DFT results

[r²SCAN] orthorhombic MoPt3Si4 (space group Pnma, #62), single titanium impurity atom: enthalpy of solution of Ti substituting for Mo = -1.24 eV, ΔH_sol(Ti on Mo site) at saturation = 0.58 eV, misfit volume of substitutional titanium on the molybdenum sublattice = 1.0 Å³